Calculated properties

According to r2SCAN, a Ga atom (bonded to 4 O at 1.79 to 1.89 Å) in underdense amorphous InGaZnO₄ of density 5.24 g/cm³ (defect-free, quenched sample 4) (remark: such values missed their lab check; a learned potential made the glass) has a C_Q(⁷¹Ga) of 15.5 MHz and a η (EFG) of 0.78.